First-principles data

crystal  symmetry  case  method  remark  result  experiment
cubic CoRu₇  #225  -  SevenNet-0 (machine-learned potential)  without LO-TO splitting  ω_max(Γ) 228 cm-1  -
tetragonal Br₅ClCs₂Sn  #107  -  DFT-r2SCAN  -  formation energy -1.61 eV/atom  -
monoclinic H₂MnO₂  #12  -  DFT (LDA)  -  maximum spin magnetic moment on a single atom 4.792 μ_B  H2MnO2 (trigonal, P-3m1): ordered moment 4.9 μB (for Mn, 4.2 K)
tetragonal Ag₄Mg₂Sr  #139  +3% uniaxial strain along [110], other dimensions held  DFT-r2SCAN  doubtful  density of states N(E) averaged over approximately E_F ± 0.2 eV 0.330 states/eV per atom  -
monoclinic O₈PtS₂  #12  -  r²SCAN+rVV10  -  isotropic shear modulus μ (Hill approximation) 12.86 GPa; aggregate Young's modulus Y (VRH) 33.03 GPa; isotropic Poisson ratio (VRH) 0.284  -
triclinic C₄H₆Cl₁₀Ge₄  #2  +0.5% uniaxial strain along [010]  r²SCAN+D3(BJ)  -  computed lowest direct band-gap energy E_dir 4.429 eV  -
orthorhombic HfO₈Zr₃  #25  +1.5% shear strain between [100] and [010]  PET-OMat-S+D3(BJ) (machine-learned potential)  -  elastic strain energy 1.322 meV per atom; shearing stress 2.497 GPa  -
orthorhombic HIMnO  #36  -  DFT-r2SCAN  -  magnetization M 0.00 μB/atom  -
orthorhombic Ga₃N₈Sc₅  #65  -  DFT-PBEsol  -  formation energy -1.31 eV/atom  -
HfGeSi2O8  Pm  -  MACE-MPA-0 (machine-learned potential)  without LO-TO splitting  ω_max(Γ) 871 cm-1  -
trigonal Ag₂C₂O₆Pb  #147  -  rev-vdW-DF2  doubtful  hole effective mass (harmonic mean over directions) 3.831 m_e  -
Ag2BiSbO4  C2  -  GW (G₀W₀@HSE06)  -  computed band gap 2.27 eV  -
trigonal Mg₂PbS₄Zn  #156  -  DFT-r2SCAN  -  conduction-band effective mass 0.77 m_e  -
trigonal Al₅As₃InP₃  #156  at 3 GPa  DFT-HSE06  -  mean atomic volume 21.7 Å3/atom  -
trigonal Cu₂ErLaSi₂  #164  -  DFT-r2SCAN  -  formation energy -0.76 eV/atom  -
MnP-type molybdenum monoarsenide  #62  -0.75% uniaxial strain along [010]  DFT-HSE06  -  computed band gap 0.00 eV  -
orthorhombic Ag₂S₂TeTi  #36  -  TPSSh  -  computed band gap 1.34 eV  -
ScInS2  P63/mmc  +0.5% biaxial strain in the (10-10) plane  DFT (LDA)  -  hole effective mass (harmonic mean over directions) 0.287 m_e  -
trigonal CNNb₂  #164  +1.5% biaxial strain in the (10-10) plane, other dimensions held  PET-OMat-S (machine-learned potential)  -  elastic strain energy 10.61 meV per atom; mean in-plane normal stress in the tension-positive convention 9.863 GPa  -
rhombohedral AgAl₄Cu₂  #166  at 8 GPa  DFT-PBEsol  -  mean atomic volume 13.8 Å3/atom  -
trigonal O₈SiSrTaV  #143  -  DFT-r2SCAN  doubtful  hole effective mass (harmonic mean over directions) 2.046 m_e  -
γ-magnesium hydride  -  +1.6% uniaxial strain along [010], other dimensions held  vdW-DF-cx  -  hole effective mass (harmonic mean over directions) 1.201 m_e  -
cubic CoMn₂Sn  #216  at 20 GPa  DFT-HSE06  doubtful: the cells may be in different spin or electronic states, so their differences needn't come from the stated change  density of states N(E) averaged over approximately E_F ± 0.2 eV 0.306 states/eV per atom; spin polarisation of the electronic states near the Fermi level 2.60 %; maximum spin magnetic moment on a single atom 3.878 μ_B  -
orthorhombic Al₅CoCu₂NiRu  #38  -3.6% uniaxial strain along [001]  DFT-PBEsol  -  magnetization M 0.00 μB/atom  -